Computed values

At the HSE06 ΔSCF on r2SCAN geometries level, an O atom (neighbours In at 2.10 Å (which has 5 O), Zn at 2.13 Å (4 O), In at 2.13 Å (6 O), In at 2.17 Å (5 O)) in amorphous multicomponent oxide with In, Ga and Zn cations in a mole ratio of 4:2:3 (melt-quench model no. 3, without defects) (remark: not checked against measurements; a learned potential made the glass) shows an O 1s core-level shift (CLS) from the mean O binding energy in the pristine film of -0.08 eV. According to r2SCAN-D4/SMD//B3LYP-D4 with 12 explicit outer waters, the aqueous complexation of [Cr(H₂O)₆]³⁺ with the dianion C₆H₄O₂²⁻ yielding [Cr(C₆H₄O₂)(H₂O)₄]⁺ plus 2 H₂O (ligand, in any protonation state: catecholate) (remark: the same calculation in ωB97M-V/SMD missed its lab check; the method's mean absolute error on like measurements is 1.9 log units) has a log10 K_assoc at T = 25 °C of 20.8. At the RPBE level, a 4-atom Cu cluster on TiN(111), with a full layer of O in the places of the next N, and H on one O in three (not reacted with the substrate) (remark: the same calculation in r2SCAN+rVV10 missed its lab check; an idealized termination; the flat form isn't level) shows an energy of the heaped or upright form less the flat-lying form of -1.08 eV. According to r2SCAN+rVV10, a single S atom on freestanding pristine hexagonal 2L-SiO₂ (remark: not checked against measurements; roughly relaxed, and needn't be a minimum or a saddle) has an energy relative to the free atom (held at the neck of the widest channel) of 0.42 eV. According to r2SCAN+rVV10, polar orthorhombic (Pca21) Hf₀.₅Zr₀.₅O₂ with Gd on 6.25% of the cation sites and F on 3.12% of the anion sites (zero pressure, one Hf₁₅Zr₁₅Gd₂O₆₂F₂ SQS) has a density ρ of 8.227 g/cc and an effective frequency of the polar lattice vibrations of 303 cm^-1. At the rev-vdW-DF2 level, HN(CH₃)₂(ads) on IrAl(110) with Al/Ir termination (remark: this method missed its lab check) shows a surface binding energy of the adsorbate, Eb (negative if bound) of -1.19 eV and an E_form (ref. CH₄(g), NH₃(g), H₂(g)) of 0.70 eV. According to HSE06 on r2SCAN geometries, an O atom (bonded to 2 Ga and 2 Zn; 3.97 Å from the defect) at interstitial H (charge -1; as a hydroxyl; nearest metals Zn at 2.5 Å, Ga at 2.6 Å, Ga at 2.6 Å, Zn at 2.7 Å and In at 3.0 Å) in InGaZnO₄ in the amorphous phase (remark: such values missed their lab check; a learned potential made the glass; it may ionize in a larger cell; metals trap two of the electrons, and in HSE06 such forms are almost never as stable as charge +1; includes a lasting rearrangement of the glass) has a C_Q(¹⁷O) of -2.66 MHz. At the harmonic transition-state theory on rev-vdW-DF2 level, the reaction COOH* → COH* + O* on Co(0001) (remark: this method missed its lab check on barriers) shows a log10 k_fwd (s⁻¹) at 200 °C of 3.8, a log10 k_fwd (s⁻¹) at 300 °C of 5.3, a log10 k_fwd (s⁻¹) at 400 °C of 6.4 and a log₁₀(k_−1/s⁻¹), reverse step, per site with θ = 1 for each reacting adsorbate, T = 300 °C of 0.6. According to RPBE ΔSCF on r2SCAN+rVV10 geometries, a C atom (bonded to H and 2 C, and to Cu of the surface) of intact adsorbed hexafluoroacetylacetone (enol) on bare Cu(111) (coverage 1.14 per nm²) (remark: its lab check passed, but had no case like this) has an EB(C 1s) (EF = 0, calibrated to one experimental line) of 284.21 eV. At the optB88-vdW on rev-vdW-DF2 geometries level, an ordered monolayer of the alkyne C12H5F17 (Si-H* + R-C≡CH → Si-CH=CHR*, R = 1H,1H,2H,2H-perfluorodecyl) on H-capped Si(111) (every first-layer Si bearing a single H) (packing density 3.13 molecules/nm², 2 per supercell) (remark: this kind of calculation missed its lab check; such changes were mostly too negative) shows a coating-induced vacuum level shift without band bending of 0.96 eV. According to rev-vdW-DF2//r2SCAN+rVV10, Mo(NtBu)2(NMe2)2 adsorbed on hydroxylated α-Al2O3(0001), with 15.3 bridging OH per nm² (coverage 0.73 per nm², intact) (remark: not checked against measurements) has an adsorption energy, negative when adsorption is favourable of -0.89 eV. According to r²SCAN, Ti substituting for Ru at the Σ5 (310)[001] symmetric tilt grain boundary in RuAl with the CsCl structure (1 solute atom per 0.84 nm²) (remark: not checked against measurements) has a min E_seg vs. substitutional solute in bulk RuAl (E_seg < 0: segregation favored) of -1.50 eV. According to r2SCAN+rVV10//rev-vdW-DF2, CF₂O/Ir(211) (remark: the same calculation in rev-vdW-DF2 missed its lab check on binding energies) has an adsorption free energy in the harmonic approximation at 200 °C and 10 Pa of -0.08 eV, an adsorption free energy in the harmonic approximation at 300 °C and 10 Pa of 0.18 eV and an adsorption free energy in the harmonic approximation at 400 °C and 10 Pa of 0.43 eV. According to ωB97M-V/SMD//B3LYP-D4, the Zr–N bond-breaking step in wet etching of surface-oxidized zirconium nitride by aqueous HF with H₃O⁺ (ZrF₃-NHZr(OH)₃ cluster) (3 additional explicit water molecules, 1 M preassociated etchant, incoming ligand binds to the metal first) (remark: this method missed its lab check; the metal has fewer neighbors than in many solids, so may react far more easily than its film; the metal may hold too few waters; ωB97M-V's barriers on metals are below measured ones; forms with a further bridge, which can be much lower, were left out) has a Gibbs energy of activation at 25 °C taken as the largest increase from the reactants or any preceding minimum of 62.9 kJ/mol and a log10(k_Eyring/s⁻¹) per bond at 25 °C with 1 mol/L pre-associated etchant of 1.8. At the r2SCAN+SOC level, orthorhombic Pd₂Ta [Immm, orthorhombic] (remark: not checked against measurements) shows a Sharvin conductance per unit area through the (001) plane of 0.468 ×10¹⁵ S/m², a Sharvin conductance per unit area through the (100) plane of 0.906 ×10¹⁵ S/m², a Sharvin conductance per unit area through the (010) plane of 0.886 ×10¹⁵ S/m², a Sharvin conductance per unit area through the (110) plane of 0.893 ×10¹⁵ S/m², a Sharvin conductance per unit area through the (101) plane of 0.891 ×10¹⁵ S/m² and a Sharvin conductance per unit area through the (011) plane of 0.830 ×10¹⁵ S/m². At the PBEsol level, the close-packed step with a triangular microfacet (type B) between (111) terraces of NiSi₂ (fluorite structure, unreconstructed, terrace ending in a whole Si-Ni-Si layer, one layer high, from the vicinal (331) surface with terraces 7.7 Å wide, second lowest-energy edge termination in PBEsol at midway chemical potentials, whose least coordinated atom is Ni with 4 neighbours, with 1 fewer Si atom per period than the crystal and its terraces would have) (remark: the same calculation in r2SCAN+rVV10 missed its lab check) shows an E_step per period (μ halfway between the pure-element limits) of 852 meV, a step formation energy β per unit length (chemical potentials halfway between the elemental limits) of 223.5 meV/Å, a step energy per repeat unit under Ni-rich conditions (Δμ_Ni = 0 relative to elemental Ni) of 514 meV and a step energy per repeat unit under Si-rich conditions (Δμ_Si = 0 relative to elemental Si) of 1190 meV. According to PBE0-D3(BJ)//ωB97X-D3(BJ), gaseous Si(SiMe3)F2 (name: difluoro(trimethylsilyl)silicon) (remark: not checked against measurements) has a first vertical ionization energy of 7.78 eV, a vertical electron affinity of 0.81 eV, an adiabatic electron affinity Eea of 1.42 eV and an E(neutral) − E(anion) at the anion's equilibrium geometry of 1.92 eV. At the r2SCAN-D4/SMD//B3LYP-D4 level, the aqueous cleavage of the Si-N bond of Si(NH2)2(OH)-NHSiH3 (a cluster model of silicon nitride) by water (helped by acetic acid) (3 added explicit waters, c(etchant) = 1 mol/L, along the associative path) (remark: this method missed its lab check; in ωB97M-V/SMD it lies below a neighboring minimum, so is no barrier from that side) shows a relative Gibbs energy of TS2 (hydrogen transfer, 25 °C, separated reactants as zero) of -6.0 kJ/mol and a G_rel (TS5, H transfer, 25 °C, zero at separated reactants) of -28.8 kJ/mol. According to r²SCAN, a free-standing 1.02 nm thick (100) film of Al3Sc [Pm-3m] (5 atomic layers, both faces Al-terminated, with 6 Cl atoms/nm² adsorbed in an ordered layer on the top face) (remark: not checked against measurements) has a [E(slab + n Cl) − E(slab) − (n/2) E(Cl₂)]/n without ZPE of -2.43 eV. According to PBEsol ΔSCF on r2SCAN+rVV10 geometries, a C atom (in C10H10Ru; bonded to 2 C and Ru, and to Si of the surface) of reacted RuCp2 (rearranged) on bare Pnma-NiSi(010) (shortest cell edge along b) (at a coverage of 0.89/nm²) (remark: its lab check passed, but had no case like this; the thin slab distorts; the surface is metastable, as it has a lower form; other products may be lower) has an EB(C 1s) (EF = 0, calibrated to one experimental line) of 284.66 eV. According to rev-vdW-DF2 on r2SCAN+rVV10 geometries, one H2O molecule in Ga₂O₃ glass (deepest energy well in a single cell, centered 2.24 Å from the closest atom of the undisturbed matrix, with a closest contact of 1.68 Å between H and O) (remark: not checked against measurements; a learned potential made the glass; for the intact gas, which may also react with the glass) has a solution energy (relative to the free gas, negative if bound) of -0.23 eV. According to transition-state theory on optB88-vdW//r2SCAN+rVV10, the reaction Hf(NEtMe)4 → C12H31HfN4* + H* (by C-H scission; Hf(NEtMe)4 = tetrakis(ethylmethylamido)hafnium) at a full inhibitor layer of ethanol (bound by EtOH → C2H5O* + ½ H2; 6.7 per nm²), less one molecule per cell, on bare W(110) surface (at a gas pressure of 10 Pa, in a 1.48 nm² simulation cell) (remark: not checked against measurements; the reference layer relaxed to a lower form; with estimated vibrations) has an Arrhenius parameter Ea for the rate constant from the adsorbed state at 250 °C of 1.82 eV, a decadic logarithm of the rate coefficient in s⁻¹ for reaction out of the adsorbed state at 250 °C of -8.1, a log10(k_−1/s⁻¹) for the reverse step at 250 °C of 4.0 and a decadic logarithm of the reaction probability per incident molecule at 250 °C of -19.4. According to transition-state theory on HSE06-D3(BJ)//r2SCAN+rVV10, the reaction O-H* + HfCl4 → O-HfCl3* + HCl at a full inhibitor layer of 1,3-diisopropylimidazol-2-ylidene (bound by IiPr + H* → C9H17N2*; 0.7 per nm²) on amorphous SiO₂ with 4.1 OH/nm² (at a gas pressure of 10 Pa, in a 1.45 nm² simulation cell) (remark: not checked against measurements; one patch of a glass that a learned potential made; the slab has a lower form; with estimated vibrations) has an Arrhenius parameter Ea for the rate constant from the adsorbed state at 250 °C of 1.22 eV, a decadic logarithm of the rate coefficient in s⁻¹ for reaction out of the adsorbed state at 250 °C of 1.4, a log10(k_−1/s⁻¹) for the reverse step at 250 °C of 3.3, an Arrhenius activation energy of the gaseous product's desorption step, 250 °C of 0.32 eV, a lg(k_des/s⁻¹) for gaseous product desorption, T = 250 °C of 12.5 and a decadic logarithm of the reaction probability per incident molecule at 250 °C of 0.0. According to r2SCAN+rVV10, germanium-doped tetragonal Hf₀.₅Zr₀.₅O₂ (P42/nmc) with 3.12% of cation sites taken by Ge and 3.12% of O sites empty without charge compensation (zero pressure, one Zr₁₆Hf₁₅GeO₆₂ SQS) has a density ρ of 8.112 g/cc and an effective frequency of the polar lattice vibrations of 182 cm^-1.